Calculated properties

Q: What does DFT-r2SCAN give for D03 Fe₃Ga?
A: The wavenumber of the lowest-lying optical phonon at the Brillouin zone centre (negative if imaginary) is 181.4 cm⁻¹.

Q: What does rev-vdW-DF2 give for Ge8 S1 Se7 (space group #6) (-3% biaxial strain parallel to (001))?
A: The largest Ge–ligand distance in the first coordination shell is 2.614 Å and the strain along the (001) plane normal is 0.864 %.

Q: What does r2SCANh give for Ge3 Si5 (space group #215) (-2.25% axial strain in the [110] direction)?
A: The calculated electronic band gap is 0.89 eV.

Task: estimate the EAM (force field) result for MgAg2 (space group Fd-3m).
Answer: longitudinal acoustic velocity (polycrystalline average) 4.113 km/s, v_t (polycrystal) 2.007 km/s and Debye temperature Θ_D from the average sound velocity 249.2 K